We ran LDA on Cd substituting for Ta in M-YTaO4 in C2/c (1 in 4) (remark: doubtful: it includes the strain energy of another functional's geometry) and found that its substitutional energy is 12.81 eV.
When the (110) surface of FePdNi4 in C2/m (9.6 Å film) is calculated with r2SCAN, the theoretical VBM–CBM gap is 0.00 eV.
When the TiNbMo4Ru2 (11-20) surface in R-3m (thickness t = 4.4 Å) is calculated with HSE06, the mean density of states in a window of roughly ±0.2 eV centred on EF is 0.691 states/eV per atom.
When a sheet of Bi3Sb3S2Te7 in P1 (1 layer) is calculated with optB86b-vdW, the electron effective mass is 0.15 m_e.
We ran r²SCAN+D3(BJ) on the (100) surface of RhIr2Te6 in C2/m (10.0 Å film) and found that its mean density of states in a window of roughly ±0.2 eV centred on EF is 0.455 states/eV per atom.
When a neutral antimony vacancy in Pd5Cu2Sb in C2/m (32-atom simulation cell, with respect to the elemental phases) is calculated with HSE06 (remark: doubtful: it includes the strain energy of another functional's geometry), the defect formation energy is 3.25 eV.
When the Li2TlMnBr6 (100) surface in P-1 (thickness t = 5.2 Å) is calculated with r2SCAN, the mean NN distance is 2.555 Å, the z_max − z_min of the slab's atomic positions is 4.208 Å and the closest atom–atom distance is 2.441 Å.
We ran LDA on a two-dimensional crystal of ordered GaTe0.5Se0.5 in P63mc (layer count 1) and found that its hole effective mass (harmonic mean over directions) is 0.199 m_e.
When a two-dimensional crystal of InSnSe3 in P-31m (layer count 1) is calculated with HSE06+D3, the IP is 6.17 eV.
We ran r²SCAN+D3(BJ)-ATM on Sc substituting for Ca in CaTi2O4 in Cmcm (1 in 6) and found that its mean density of states in a window of roughly ±0.4 eV centred on EF is 0.444 states/eV per atom.
When the (100) surface of Zr2PdGe2 in P4/mbm (6.6 Å film) is calculated with PBEsol+DMFT, the largest persistent d-electron local moment in the paramagnet is 0.021 Bohr magnetons, the largest instantaneous d-shell magnetic moment is 0.766 Bohr magnetons and the QP mass enhancement is 1.005.
When a neutral oxygen vacancy (next to 1 Cd, 2 Mg and 3 Zn) in MgCdZn2O4 in P2/m (periodic cell with 32 atoms) is calculated with GW (G₀W₀@PBEsol), the theoretical largest Eg near the Fermi energy is 1.999 eV and the theoretical E_LUMO − E_HOMO is 1.999 eV.
We ran PET-OMat-S (machine-learned potential) on a neutral cobalt-on-copper antisite defect (site 4 of 5) in Co2NiCu5 in Pmm2 (32-atom simulation cell, with respect to the elemental phases) and found that its defect formation energy is 0.41 eV.
We ran HISS on Ti2Ni-type Hf2Rh and found that its mean density of states in a window of roughly ±0.4 eV centred on EF is 0.630 states/eV per atom.
We ran HSE06 on Hf3FeRh2 in P4/mmm and found that its net magnetization is 0.27 μB/atom.
When a sheet of ZrOTe in P4/nmm (1 layer) is calculated with PBEsol, the electron effective mass is 1.29 m_e.
When the MgTi5 (11-20) surface in P-6m2 (thickness t = 5.8 Å) is calculated with HSE06, the mean density of states in a window of roughly ±0.2 eV centred on EF is 0.593 states/eV per atom.
We ran PBEsol on Cs3RbBa4As2Sb2 in I4mm and found that its E_f is -0.75 eV atom⁻¹.
We ran PET-OMAD-S (machine-learned potential) on a neutral Te vacancy (7-fold site) in Sc7As2Te2 in Imm2 (33-atom cell, from the pure elements) and found that its defect formation energy is 3.74 eV.
We ran MS0 on a neutral La-on-Na antisite (site 2 of 2) in Na2LaTlI6 in R3 (30-atom cell) and found that its theoretical largest Eg near the Fermi energy is 2.780 eV and its theoretical E_LUMO − E_HOMO is 0.265 eV.
We ran HSE06 on Al5Ga3As6Sb2 in Cm and found that its mean nearest-neighbour (NN) distance of gallium for a coordination number of 4 is 2.505 Å and its mean nearest-neighbour (NN) distance of aluminum for a coordination number of 4 is 2.517 Å.
When Hf5VAg4 in Cmmm is calculated with r2SCAN, the mean nearest-neighbour (NN) distance of hafnium for a coordination number of 8 is 2.956 Å.
When a rhenium dopant on a lithium site (3-fold site) in anticotunnite Li2O (x_Re = 3.12%) is calculated with MN15, the theoretical E_LUMO − E_HOMO is 4.905 eV.
We ran PET-OMAD-S (machine-learned potential) on In substituting for Pb in PbS2 in Pa-3 (1 in 16) and found that its substitutional energy is -0.18 eV.
When AgCrTiS4 in I212121 is calculated with N12, the largest atomic spin magnetic moment is 2.695 Bohr magnetons.
When Ga substituting for Sn in La6Sn2NO in Fm-3m (1 in 8) is calculated with r2SCAN (remark: doubtful), the substitutional energy is 0.90 eV.
When the AuSb (11-20) surface in R-3m (thickness t = 8.2 Å) is calculated with HSE06, the mean density of states in a window of roughly ±0.2 eV centred on EF is 0.271 states/eV per atom.
When the W3Cr (110) surface in Fm-3m (thickness t = 6.5 Å) is calculated with r²SCAN+rVV10, the work function is 5.00 eV.
We ran PBEsol+SOC on TiMn2Ga5 in I4/mmm and found that its mean density of states in a window of roughly ±0.2 eV centred on EF is 0.422 states/eV per atom, its largest atomic spin magnetic moment is 2.324 Bohr magnetons and its maximum absolute m_orb over all atomic sites is 0.018 Bohr magnetons.
As measured, undoped In2O3 (Ia-3) has an optical gap of 3.7 eV. When an arsenic dopant on an indium site (site 1 of 2) in cubic In2O3 (site fraction 1/16) is calculated with r²SCAN+rVV10, the theoretical largest Eg near the Fermi energy is 1.159 eV and the theoretical E_LUMO − E_HOMO is 1.159 eV.
We ran HSE06 on Ba2Y2O5 in C2/m and found that its theoretical VBM–CBM gap is 4.38 eV.
We ran PBEsol on Au2CuAgGe8P8 in P2 and found that its E_f is 0.11 eV atom⁻¹.